Calculations on MgZr3O (space group Cmcm) with AM05 yield a N(E) within ~0.2 eV of EF of 0.633 states/eV per atom.
Calculations on CuSnSb2 (space group I-42d) with BEEF-vdW yield a N(E) within ~0.2 eV of EF of 0.567 states/eV per atom.
Calculations on Ni3Ga (space group I4/mmm) with GGA-PBEsol (remark: doubtful: the average over energy may be far from the value at the Fermi level itself, and can even change the other way) yield a N(E) within ~0.2 eV of EF of 1.302 states/eV per atom.
Calculations on nickel monosilicide (space group P4/mmm) with GGA-PBEsol yield a N(E) within ~0.2 eV of EF of 0.416 states/eV per atom, a mean carrier speed at the Fermi energy of 5.141 10⁵ m/s, a G_VRH of 26.68 GPa, a VRH Young's modulus of 76.58 GPa, an elastic constant C11 of 258.5 GPa and an elastic constant C12 of 142.2 GPa. Measurements on NiSi (Pnma) find a Young's modulus of 132 GPa (average in polycrystalline thin film).
With optB88-vdW, we obtain for ZnSnGePAs (space group P1) (-2% biaxial strain in the (001) plane) a N(E) within ~0.2 eV of EF of 0.062 states/eV per atom.
Calculations on Nb2MnIn (space group P4/mmm) ((001) biaxial strain, ε = -1%) with r2SCAN meta-GGA yield a N(E) within ~0.2 eV of EF of 0.670 states/eV per atom, a mean carrier speed at the Fermi energy of 4.000 10⁵ m/s, an E_strained − E_unstrained of 3.864 meV/atom and an average in-plane stress (tensile positive) of -3.571 GPa.
With GGA-PBEsol, we obtain for MoCo3Si5 (space group I-4m2) a N(E) within ~0.2 eV of EF of 0.313 states/eV per atom, a G_VRH of 86.07 GPa, a VRH Young's modulus of 226.1 GPa, an elastic constant C11 of 331.9 GPa, an elastic constant C12 of 125.7 GPa and an elastic constant C13 of 151.7 GPa.
Calculations on Au2CuIn (space group I4/mmm) with optB86b-vdW yield a N(E) within ~0.2 eV of EF of 0.285 states/eV per atom and a mean carrier speed at the Fermi energy of 13.06 10⁵ m/s.
Calculations on indium bismuthide (space group P-6m2) (+1% uniaxial deformation along [0001]) with HSE06 hybrid DFT (remark: doubtful: it relaxed to a cell whose proportions differ from the given one's by over 8%) yield a N(E) within ~0.2 eV of EF of 0.445 states/eV per atom, a mean carrier speed at the Fermi energy of 12.04 10⁵ m/s, an E_strained − E_unstrained of 1.066 meV/atom and a uniaxial tensile stress (negative in compression) of 0.900 GPa.
Calculations on Mg2CoAl (space group P63/mmc) with HISS yield a N(E) within ~0.2 eV of EF of 0.526 states/eV per atom.
With r2SCAN meta-GGA, we obtain for TaWMo4RuIr (space group Pmm2) a N(E) within ~0.2 eV of EF of 1.025 states/eV per atom.
With DFT-LDA, we obtain for MoCuAl2 (space group P4/mmm) a N(E) within ~0.2 eV of EF of 0.654 states/eV per atom and a mean carrier speed at the Fermi energy of 3.189 10⁵ m/s.